scalar-relativistic CCSD(T) run on isolated Cs⁰–Hg⁰ atom pair, zero of energy at infinitely separated atoms, lowest electronic state obtained (remark: not checked against measurements) finished: interaction energy (2.8 Å apart) = 1.101 eV, interaction energy (3 Å apart) = 0.606 eV, interaction energy (3.25 Å apart) = 0.263 eV, interaction energy (3.5 Å apart) = 0.091 eV, interaction energy (3.75 Å apart) = 0.010 eV
scalar-relativistic ωB97M-V run on isolated Mn⁰–Re⁰ atom pair, zero of energy at infinitely separated atoms, lowest electronic state obtained (remark: not checked against measurements) finished: interaction energy (0.3 Å apart) = 10308.9 eV, interaction energy (0.35 Å apart) = 6846.8 eV, interaction energy (0.4 Å apart) = 4638.9 eV, interaction energy (0.45 Å apart) = 3231.0 eV, interaction energy (0.5 Å apart) = 2314.0 eV, interaction energy (0.6 Å apart) = 1252.4 eV
scalar-relativistic ωB97M-V run on an isolated pair of neutral N and Ar atoms, lowest electronic state found, relative to the separate atoms (remark: not checked against measurements) finished: interaction energy (0.1 Å apart) = 9426.9 eV, interaction energy (0.125 Å apart) = 6629.7 eV, interaction energy (0.15 Å apart) = 4908.5 eV, interaction energy (0.2 Å apart) = 2940.3 eV, interaction energy (0.25 Å apart) = 1872.0 eV, interaction energy (0.3 Å apart) = 1243.8 eV
scalar-relativistic CCSD(T) run on an isolated pair of neutral Na and Au atoms, lowest electronic state found, relative to the separate atoms (remark: not checked against measurements; less sure, as one determinant describes the pair poorly) finished: interaction energy (1.3 Å apart) = 28.65 eV
scalar-relativistic MP2 run on an isolated pair of neutral Rb and Pt atoms, lowest electronic state found, relative to the separate atoms (remark: not checked against measurements; lacks spin-orbit coupling, which matters here) finished: interaction energy (1.1 Å apart) = 146.0 eV, interaction energy (1.2 Å apart) = 91.47 eV, interaction energy (1.3 Å apart) = 57.28 eV, interaction energy (1.4 Å apart) = 35.46 eV, interaction energy (1.5 Å apart) = 21.41 eV, interaction energy (1.6 Å apart) = 12.39 eV
scalar-relativistic Hartree-Fock run on isolated Al⁰–K⁰ atom pair, zero of energy at infinitely separated atoms, lowest electronic state obtained (remark: not checked against measurements) finished: interaction energy (0.9 Å apart) = 116.3 eV, interaction energy (1 Å apart) = 82.71 eV, interaction energy (1.1 Å apart) = 57.20 eV, interaction energy (1.2 Å apart) = 39.38 eV, interaction energy (1.3 Å apart) = 27.36 eV, interaction energy (1.4 Å apart) = 19.34 eV
scalar-relativistic Hartree-Fock run on isolated H⁰–Ir⁰ atom pair, zero of energy at infinitely separated atoms, lowest electronic state obtained (remark: not checked against measurements) finished: interaction energy (0.07 Å apart) = 8347.3 eV, interaction energy (0.1 Å apart) = 4750.8 eV, interaction energy (0.125 Å apart) = 3248.6 eV, interaction energy (0.15 Å apart) = 2321.6 eV, interaction energy (0.2 Å apart) = 1287.9 eV, interaction energy (0.25 Å apart) = 783.7 eV
scalar-relativistic LDA run on an isolated pair of neutral Rb and Sr atoms, lowest electronic state found, relative to the separate atoms (remark: not checked against measurements) finished: interaction energy (2.2 Å apart) = 4.399 eV, interaction energy (2.4 Å apart) = 2.736 eV, interaction energy (2.6 Å apart) = 1.818 eV, interaction energy (2.8 Å apart) = 1.266 eV, interaction energy (3 Å apart) = 0.896 eV, interaction energy (3.25 Å apart) = 0.414 eV
scalar-relativistic ωB97M-V run on isolated Hg⁰–Tl⁰ atom pair, zero of energy at infinitely separated atoms, lowest electronic state obtained (remark: not checked against measurements) finished: interaction energy (0.45 Å apart) = 8379.1 eV, interaction energy (0.5 Å apart) = 5846.0 eV, interaction energy (0.6 Å apart) = 3098.5 eV, interaction energy (0.7 Å apart) = 1764.5 eV, interaction energy (0.8 Å apart) = 1047.2 eV, interaction energy (0.9 Å apart) = 643.7 eV
scalar-relativistic MP2 run on an isolated pair of neutral Sr and Tc atoms, lowest electronic state found, relative to the separate atoms (remark: not checked against measurements; far from CCSD(T), as second order isn't enough) finished: interaction energy (1.6 Å apart) = 10.21 eV
scalar-relativistic Hartree-Fock run on isolated Rb⁰–Pb⁰ atom pair, zero of energy at infinitely separated atoms, lowest electronic state obtained (remark: not checked against measurements; lacks spin-orbit coupling, which matters here) finished: interaction energy (1.8 Å apart) = 16.92 eV, interaction energy (2 Å apart) = 9.267 eV, interaction energy (2.2 Å apart) = 5.166 eV, interaction energy (2.4 Å apart) = 2.587 eV, interaction energy (2.6 Å apart) = 0.974 eV, interaction energy (2.8 Å apart) = 0.017 eV
scalar-relativistic LDA run on isolated C⁰–Sr⁰ atom pair, zero of energy at infinitely separated atoms, lowest electronic state obtained (remark: not checked against measurements) finished: interaction energy (1.5 Å apart) = 1.740 eV, interaction energy (1.6 Å apart) = 0.305 eV, interaction energy (1.8 Å apart) = -1.135 eV, interaction energy (2 Å apart) = -2.055 eV
scalar-relativistic LDA run on isolated V⁰–W⁰ atom pair, zero of energy at infinitely separated atoms, lowest electronic state obtained (remark: not checked against measurements) finished: interaction energy (0.3 Å apart) = 9457.6 eV, interaction energy (0.35 Å apart) = 6299.3 eV, interaction energy (0.4 Å apart) = 4286.9 eV, interaction energy (0.45 Å apart) = 2983.1 eV, interaction energy (0.5 Å apart) = 2129.9 eV, interaction energy (0.6 Å apart) = 1153.2 eV
scalar-relativistic Hartree-Fock run on an isolated pair of neutral Ti atoms, lowest electronic state found, relative to the separate atoms (remark: not checked against measurements) finished: interaction energy (1.8 Å apart) = 5.142 eV
scalar-relativistic ωB97M-V run on isolated Re⁰–Pt⁰ atom pair, zero of energy at infinitely separated atoms, lowest electronic state obtained (remark: not checked against measurements) finished: interaction energy (0.45 Å apart) = 7686.4 eV, interaction energy (0.5 Å apart) = 5384.3 eV, interaction energy (0.6 Å apart) = 2733.9 eV, interaction energy (0.7 Å apart) = 1501.5 eV, interaction energy (0.8 Å apart) = 860.0 eV, interaction energy (0.9 Å apart) = 506.4 eV
scalar-relativistic PBE0 run on isolated Sb⁰–La⁰ atom pair, zero of energy at infinitely separated atoms, lowest electronic state obtained (remark: not checked against measurements) finished: interaction energy (1.4 Å apart) = 70.95 eV, interaction energy (1.5 Å apart) = 49.38 eV, interaction energy (1.6 Å apart) = 33.99 eV, interaction energy (1.8 Å apart) = 15.32 eV, interaction energy (2 Å apart) = 5.395 eV, interaction energy (2.2 Å apart) = 0.408 eV
scalar-relativistic ωB97M-V run on isolated Cu⁰–Ru⁰ atom pair, zero of energy at infinitely separated atoms, lowest electronic state obtained (remark: not checked against measurements) finished: interaction energy (0.7 Å apart) = 568.0 eV, interaction energy (0.8 Å apart) = 327.8 eV, interaction energy (0.9 Å apart) = 197.8 eV, interaction energy (1 Å apart) = 121.9 eV, interaction energy (1.1 Å apart) = 75.54 eV, interaction energy (1.2 Å apart) = 46.80 eV
scalar-relativistic ωB97M-V run on an isolated pair of neutral Mg and Cs atoms, lowest electronic state found, relative to the separate atoms (remark: not checked against measurements) finished: interaction energy (1.1 Å apart) = 89.05 eV, interaction energy (1.2 Å apart) = 64.81 eV, interaction energy (1.3 Å apart) = 47.74 eV, interaction energy (1.4 Å apart) = 35.29 eV, interaction energy (1.5 Å apart) = 26.11 eV, interaction energy (1.6 Å apart) = 19.38 eV
scalar-relativistic MP2 run on isolated B⁰–Na⁰ atom pair, zero of energy at infinitely separated atoms, lowest electronic state obtained (remark: not checked against measurements) finished: interaction energy (0.25 Å apart) = 885.0 eV, interaction energy (0.3 Å apart) = 628.1 eV, interaction energy (0.35 Å apart) = 456.2 eV, interaction energy (0.4 Å apart) = 332.5 eV, interaction energy (0.45 Å apart) = 243.6 eV, interaction energy (0.5 Å apart) = 180.0 eV
scalar-relativistic PBE0 run on isolated Mg⁰–As⁰ atom pair, zero of energy at infinitely separated atoms, lowest electronic state obtained (remark: not checked against measurements) finished: interaction energy (1.1 Å apart) = 44.10 eV, interaction energy (1.2 Å apart) = 30.55 eV, interaction energy (1.3 Å apart) = 21.55 eV, interaction energy (1.4 Å apart) = 15.30 eV, interaction energy (1.5 Å apart) = 10.85 eV, interaction energy (1.6 Å apart) = 7.318 eV
scalar-relativistic Hartree-Fock run on isolated Mg⁰–Ca⁰ atom pair, zero of energy at infinitely separated atoms, lowest electronic state obtained (remark: not checked against measurements) finished: interaction energy (2.6 Å apart) = 1.538 eV, interaction energy (2.8 Å apart) = 1.090 eV, interaction energy (3 Å apart) = 0.646 eV, interaction energy (3.25 Å apart) = 0.331 eV, interaction energy (3.5 Å apart) = 0.175 eV
scalar-relativistic r2SCAN run on isolated Tc⁰–Hf⁰ atom pair, zero of energy at infinitely separated atoms, lowest electronic state obtained (remark: not checked against measurements) finished: interaction energy (0.8 Å apart) = 598.7 eV, interaction energy (0.9 Å apart) = 350.4 eV, interaction energy (1 Å apart) = 206.4 eV
scalar-relativistic CCSD(T) run on isolated Li⁰–Os⁰ atom pair, zero of energy at infinitely separated atoms, lowest electronic state obtained (remark: not checked against measurements) finished: interaction energy (0.125 Å apart) = 9473.8 eV, interaction energy (0.15 Å apart) = 6738.8 eV, interaction energy (0.2 Å apart) = 3716.1 eV, interaction energy (0.25 Å apart) = 2258.3 eV, interaction energy (0.3 Å apart) = 1477.1 eV, interaction energy (0.35 Å apart) = 1010.4 eV
scalar-relativistic Hartree-Fock run on an isolated pair of neutral Cu and Sr atoms, lowest electronic state found, relative to the separate atoms (remark: not checked against measurements) finished: interaction energy (0.6 Å apart) = 996.7 eV, interaction energy (0.7 Å apart) = 552.7 eV, interaction energy (0.8 Å apart) = 312.5 eV, interaction energy (0.9 Å apart) = 186.1 eV, interaction energy (1 Å apart) = 116.0 eV, interaction energy (1.1 Å apart) = 74.60 eV